formula  space group  system  functional  result
TiNbB  P3m1  on the lattice of TiNbC  r2SCAN  product of resistivity and electron mean free path along the c direction 32.27 10⁻¹⁶ Ω m²
NbTaN2  P4/mmm  at the lattice parameters of TaNbC2  r2SCAN  product of resistivity and electron mean free path along the c direction 5.346 10⁻¹⁶ Ω m²
NiCuAl  I4mm  -  PBEsol  product of resistivity and electron mean free path along the c direction 7.860 10⁻¹⁶ Ω m²
NbW  P4/nmm  2 + 2 superlattice  PBEsol  product of resistivity and electron mean free path along the c direction 7.941 10⁻¹⁶ Ω m²
hexagonal WC  P-6m2  -  r2SCAN  product of resistivity and electron mean free path along the c direction 31.61 10⁻¹⁶ Ω m²
Ni2CaSi2  I4/mmm  -  r2SCAN  product of resistivity and electron mean free path along the c direction 11.31 10⁻¹⁶ Ω m²
Ga3Nb  I4/mmm  (001) biaxial strain, ε = +1.5%  r2SCAN  product of resistivity and electron mean free path along the c direction 43.69 10⁻¹⁶ Ω m²; strain energy per atom 7.232 meV atom⁻¹; average in-plane stress (tensile positive) 4.749 GPa
WTaSi4  P4/mmm  -  r2SCAN  product of resistivity and electron mean free path along the c direction 63.49 10⁻¹⁶ Ω m²
copper dialuminide (CuAl2)  P4/mmm  -  PBEsol  product of resistivity and electron mean free path along the c direction 7.871 10⁻¹⁶ Ω m²
hafnium diboride (HfB2)  P6/mmm  at the lattice parameters of AlB2  vdW-DF-cx  product of resistivity and electron mean free path along the c direction 22.44 10⁻¹⁶ Ω m²
MgLi  P4/mmm  1/1 superlattice  r2SCAN  product of resistivity and electron mean free path along the c direction 9.624 10⁻¹⁶ Ω m²
Ti2CN  P4/mmm  1 + 1 superlattice  optB88-vdW  product of resistivity and electron mean free path along the c direction 9.058 10⁻¹⁶ Ω m²
NbSiAs  P4/nmm  pressure: 6 GPa  r2SCAN  product of resistivity and electron mean free path along the c direction 56.04 10⁻¹⁶ Ω m²
ThCr2Si2-type Ir2LaSi2  -  -  PBEsol  product of resistivity and electron mean free path along the c direction 11.12 10⁻¹⁶ Ω m²
Ti2ZrN3  I4/mmm  -  PBEsol  product of resistivity and electron mean free path along the c direction 15.46 10⁻¹⁶ Ω m²
WNbC  P4/nmm  -  r2SCAN  product of resistivity and electron mean free path along the c direction 7.589 10⁻¹⁶ Ω m²